DFT results

1. am-InGaZnO4, O vacancy (charge +1; the missing O was bonded to 1 Ga and 2 Zn; nearest metals Zn at 1.8 Å, Ga at 1.8 Å, Zn at 2.3 Å, Zn at 2.6 Å and Zn at 3.2 Å): HSE06 on r2SCAN geometries (remark: not checked against measurements; a learned potential made the glass; it may ionize in a larger cell; this form is never the stable one in HSE06) second-moment width √M2 of the full In, Ga and H ESR hyperfine envelope 32.9 mT, overall ESR hyperfine broadening from In, Ga and H nuclei (standard deviation σ, single dominant nucleus excluded) 8.0 mT, spin-density participation ratio normalised to a cell of about 170 atoms 0.047